DFT results

* triclinic Mn$_{2}$Fe$_{5}$ (#2): r²SCAN rigidity modulus 60 GPa, elastic modulus 154 GPa